compound & space group & case & method & remark & result \\
\hline
reaction WH2Cp2* + O* → WH2(cyclo[CCHCHCHCH])(Cp)* + OH* on W(110) & - & - & harmonic transition-state theory on optB88-vdW//rev-vdW-DF2 & the same calculation in rev-vdW-DF2 missed its lab check on barriers; the barrier may be far too high, as the path may not begin at the reactant's lowest pose & log10 of the forward rate coefficient in s⁻¹ per surface site at 200 °C, for unit coverages of the reactants -6.6; log10 of the forward rate coefficient in s⁻¹ per surface site at 300 °C, for unit coverages of the reactants -3.1; log10 of the forward rate coefficient in s⁻¹ per surface site at 400 °C, for unit coverages of the reactants -0.6; log₁₀(k_−1/s⁻¹), reverse step, per site with θ = 1 for each reacting adsorbate, T = 300 °C 0.9 \\
reaction step from MoO$_2$F$_2$* and SiH$_3$* to MoO$_2$F* and SiH$_3$F* on the Mo(110) facet & - & - & harmonic transition-state theory on r²SCAN+rVV10//rev-vdW-DF2 & the same calculation in rev-vdW-DF2 missed its lab check on barriers; only an estimate, as no saddle converged & log10 of the forward rate coefficient in s⁻¹ per surface site at 200 °C, for unit coverages of the reactants 7.4; log10 of the forward rate coefficient in s⁻¹ per surface site at 300 °C, for unit coverages of the reactants 8.3; log10 of the forward rate coefficient in s⁻¹ per surface site at 400 °C, for unit coverages of the reactants 8.9; log₁₀(k_−1/s⁻¹), reverse step, per site with θ = 1 for each reacting adsorbate, T = 300 °C 3.5 \\
Σ5 (210)[001] symmetric tilt grain boundary in fcc Al & - & loaded normal to the GB at 0 K, lateral dimensions fixed, 32-site bicrystal, minimum width 4.0 Å, GB spacing 15 Å, 450 eV cutoff, strain relative to the clean bicrystal length, tension positive & RPBE & - & normal stress at 18% elongation 8.8 GPa; normal stress at 21% elongation 9.1 GPa; normal stress at 22.5% elongation 9.4 GPa; normal stress at 23.25% elongation 9.5 GPa \\
InGaZnO$_4$ (amorphous) & - & O atom (bonded to 1 Ga and 3 Zn; 2.94 Å from the defect) at an O vacancy holding two H (charge 0; as two H on metals; the missing O was bonded to 2 In, 1 Ga and 1 Zn; nearest metals In at 2.1 Å, Zn at 2.2 Å, Ga at 2.3 Å, In at 2.6 Å and Zn at 3.0 Å) & DFT (r2SCAN) & such values missed their lab check; a learned potential made the glass & nuclear quadrupole coupling constant C_Q of ¹⁷O 4.56 MHz; asymmetry parameter of the nuclear quadrupole interaction 0.60 \\
diamond cubic Si & Fd-3m & interstitial Li, in the lowest form on its migration path & DFT (PBEsol) & the same calculation in r2SCAN missed its lab check & elastic dipole P at charge +1, Fermi level at the valence band maximum, with P$_{ij}$ = P δ$_{ij}$ (positive for expansion of the host) 3.7 eV \\
amorphous Al2O3 on amorphous InGaZnO4 & - & In atom (bonded to 4 O at 2.05 to 2.18 Å and 1 N at 2.19 Å; bonded to the added N; 1.0 Å into the amorphous InGaZnO4 from the interface) at an O vacancy with added N (charge +2; spin moment 1 μB; 2.6 Å into the amorphous InGaZnO4 from the interface) in a stack & HSE06 ΔSCF & atoms' shifts narrowly missed their lab check; one small model of the interface; the mean of any spin-split line; includes a wider rearrangement of the stack; atoms move off their sites & In 3d XPS peak shift toward higher binding energy from the average position inside the amorphous InGaZnO$_4$ before the defect is introduced 0.58 eV \\
4H-SiC & P63mc & S on C's site next to interstitial H, 4H polytype, charge +1, Cs symmetry, local vibrational mode: the highest of 3, mainly a stretch of Si-H & HSE06 at r²SCAN's lattice & - & harmonic vibrational wavenumber 2182 1/cm \\
bare MgO(100) & - & C atom (bonded to 3 H and C; one of 2 alike) of intact adsorbed ZnEt2, coverage 0.71 per nm² & r²SCAN+rVV10 & - & minimum C–H bond length 1.09 angstrom; length of the longest carbon–hydrogen bond 1.10 angstrom; bonded C–C distance 1.54 angstrom; height relative to the topmost heavy atom of the surface before adsorption 3.4 angstrom \\
reaction Ru(acac)2(CO)2* + H* → Ru(acac)(CO)2* + Hacac* on Ru/Si-terminated CsCl-type RuSi(110) & - & Hacac: acetylacetone (enol), acac: acetylacetonate & optB88-vdW//rev-vdW-DF2 & this method puts whole depositions too far uphill & surface reaction energy ΔE, each adsorbate in its own cell -1.41 eV \\
aqueous reaction H2SO4 + Al(OH)2(OAl(OH)2(H2O))(H2O) → S(O)2(OH)(OAl(OH)2(H2O)) + Al(OH)3(H2O) & - & undissociated solutes at 1 mol L⁻¹ in pure water, no explicit solvent molecules & PBE0-D3(BJ)/SMD//B3LYP-D4 & checked against only a few measurements & Δ$_r$G(25 °C) -14.7 kJ/mol \\
surface reaction SiHCl_ads → SiH_ads + Cl_ads on CoSi(100), Co/Si termination & - & - & optB88-vdW//rev-vdW-DF2 & the same calculation in rev-vdW-DF2 missed its lab check & activation barrier relative to the adsorbed reactant 0.17 eV \\
cubic Ta & Im$\bar{3}$m, #229 & compressed along the [111] axis, cell otherwise free to relax & DFT (r2SCAN) & not checked against measurements; approximate; only a few wavevectors were tested & ideal strength (true stress, limited by phonon instability) 20.3 GPa; compressive strain (L$_0$ − L)/L$_0$ at the first loss of stability 9.4 % \\
ZrO$_2$ (polar orthorhombic, Pca2_1) co-doped with Y on 12.5% and Ge on 6.25% of cation sites, with charge-compensating vacancies on 3.12% of the O sublattice & - & fully relaxed, single Zr$_{26}$Y$_4$Ge$_2$O$_{62}$ SQS & DFT (r2SCAN) & not checked against measurements; the polar phase is strongly distorted & average ion-clamped dielectric constant ε$_∞$ 4.78 \\
CH$_3$O* → HCHO* + H* on the Si-terminated Mo$_3$Si(110) surface & - & - & rev-vdW-DF2 & this method missed its lab check & activation barrier relative to the adsorbed reactant 1.15 eV \\
hydroxylated m-HfO$_2$($\bar{1}$11) slab with 2.3 singly coordinated and 2.3 bridge-bonded OH groups per nm² of surface & - & surface Hf atom (bonded to 6 O, and to N of the adsorbate; 1.8 Å below the adsorbate-free surface's top heavy atom) beside intact adsorbed NMe3, adsorbed at an areal density of 0.76/nm² & PBEsol ΔSCF on r²SCAN+rVV10 geometries & its lab check passed, but had no case like this; less sure for a transition metal in a compound & Hf 4f7/2 binding energy shift relative to the substrate peak -0.13 eV \\
fragmentation of a free AuCl molecule into the Au⁻ anion and atomic chlorine upon electron capture & - & - & CCSD(T)//ωB97X-D3(BJ) & not checked against measurements & 0 K thermochemical limit for the reaction 0.60 eV \\